DFT results

At the r2SCAN ΔSCF on r2SCAN+rVV10 geometries level, an O atom (bonded to O, and to 2 Ga of the surface) of intact adsorbed O3 on bare GaAs(110) surface (adsorbed at an areal density of 0.74/nm²) (remark: not checked against measurements; at best metastable, as a reacted form is lower; a bond of the surface opens; less sure, as electrons probably drifted into a level that the hole pulls down) shows an O 1s binding energy shift relative to O bonded to O in gas-phase O3 of -5.10 eV and a final-state effect on the oxygen 1s core-level shift from oxygen bonded to another O atom in an isolated O3 molecule of -4.15 eV.

At the r2SCAN meta-GGA level, Pt incorporated on the Au sublattice in Al2Au (#225) shows a Bader charge on Pt of -4.50 e, a local magnetic moment on Pt of 0 μB, an Ω_rel of -2.4 Å^3 and a nearest Pt–Al separation of 2.55 Å.

At the r2SCAN on r2SCAN+rVV10 geometries level, a surface Ti atom (bonded to 6 Si, and to O, Cl and Mo of the adsorbate; 0.1 Å above the adsorbate-free surface's top heavy atom) beside reacted MoOCl4 (split into Cl2Mo (on Si and Ti), O (on Si and Ti) and 2 × Cl (on Ti)) on clean C54 TiSi2(001) surface (adsorbed at an areal density of 0.64/nm²) (remark: the thin slab distorts; the surface is metastable, as it has a lower form; other products may be lower) shows a ground-state Bader charge of Ti of 1.44 e and a Ti Bader charge (core-hole state, incl. hole charge) of 1.04 e.

At the r2SCAN meta-GGA level, an extra nickel atom in compacted amorphous SiO2 (defect charge +2, energetically preferred site of each cell, arithmetic mean over cells) (remark: this method missed its lab check; the glass is a bond-switching model) shows a distance from Ni to its nearest neighbor of 2.02 Å.

According to HSE06 ΔSCF on r2SCAN geometries, a Ga atom (with a share of the trapped electrons; neighbours O at 1.87, 1.89 and 1.89 Å; nearest metal Ga at 2.41 Å; 3.21 Å from the defect) at interstitial H (charge -1; as a hydroxyl; nearest metals Ga at 2.4 Å, Ga at 2.6 Å, Ga at 2.6 Å, Ga at 2.7 Å and Ga at 2.8 Å) in amorphous-phase Ga2O3 (remark: not checked against measurements; a learned potential made the glass; metals trap two of the electrons; includes a lasting rearrangement of the glass; without the cell's charged background, about 0.2 eV higher per unit of positive charge) has a core-electron binding energy shift ΔCEBE of Ga 2p from the Ga mean in the defect-free film of -0.77 eV.

According to HISS + one-dimensional multiphonon theory with HSE06 coupling, a defect pair of a S substitutional and a Zn substitutional in diamond cubic Si (spin magnetic moments of 1 and 0 μB in charge states +1 and 0, respectively) (remark: such values missed their lab check badly, and real capture can be far faster) has a direct nonradiative multiphonon hole capture cross section at T = 300 K, initial charge state 0 of 6.2e-14 cm².

According to DFT (PBEsol), the band of the antisymmetric Sn-N stretch of N bonded to two C and Sn (mixed with the skeletal bend at N bonded to two C and Sn; 2 modes per cell) at the reacting site after the step O-SiMe3* + Sn(NMe2)4 → O-Sn(NMe2)3* + SiMe3(NMe2) (earlier: SiMe3(NMe2) binds at O-H and loses NMe2 as HNMe2) on α-cristobalite SiO2(101) with 4.9 single silanols per nm² (1.6 nm² cell) (remark: such values missed their lab check in r2SCAN+rVV10; the product may have lower forms) has an intensity-weighted mean harmonic frequency of 504 cm-1.

At the DFT (PBEsol) level, In grain-boundary diffusion in the Σ = 11 (113)[1-10] symmetric tilt GB of FCC Cu (remark: the same calculation in r2SCAN missed its lab check) shows a segregation energy referenced to the solute's lowest-energy site in bulk Cu (negative values favor segregation) of -0.39 eV.